Simulation summary

We ran PET-OMAD-S (machine-learned potential) on Ni<sub>2</sub>Al<sub>3</sub> [P6<sub>3</sub>/mmc] and found that its volume is 14.6 Å³ per atom.